First-principles data

| Crystal | Symmetry | System | Theory | Remark | Highest Γ-point phonon frequency [cm-1] | measured |
|---|---|---|---|---|---|---|
| ScNi2Si2 | I4/mmm | - | r²SCAN | without LO-TO splitting | 463 | - |
| YZn2AlSi | Imm2 | - | HSEsol | without LO-TO splitting | 387 | - |
| PtZnSi4N4 | P4_2/mcm | - | r²SCAN | without LO-TO splitting | 1339 | - |
| Zn4SnTe5 | I4/mmm | - | MACE-MPA-0 (machine-learned potential) | without LO-TO splitting | 127 | - |
| Ti4W | I4/m | - | SevenNet-l3i5 (machine-learned potential) | without LO-TO splitting | 192 | - |
| MgWO4 | C2/c | - | r2SCAN+rVV10 | without LO-TO splitting | 949 | MgWO4 (wolframite, P2/c): highest zone-centre phonon 916.8 cm⁻¹ (highest Raman-active mode (Ag); infrared modes not listed, Raman spectroscopy) |
| SiGe7 | P-4m2 | under 4 GPa | GGA-PBEsol | without LO-TO splitting | 412 | - |
| Sc2InGa2N5 | C2/m | - | r²SCAN | without LO-TO splitting | 671 | - |